{"formula": "gaseous YCp2H", "case": "name: bis(cyclopentadienyl)hydridoyttrium", "xc": "ωB97M-V//ωB97X-D3(BJ)", "H 1s contribution to the hole orbital after ionisation without geometry relaxation [%]": 68, "Y 4d contribution to the hole orbital after ionisation without geometry relaxation [%]": 14, "Y 5s contribution to the hole orbital after ionisation without geometry relaxation [%]": 10, "C 2p contribution to the hole orbital after ionisation without geometry relaxation [%]": 4, "rms radius of the hole orbital for vertical ionization [Å]": 1.4}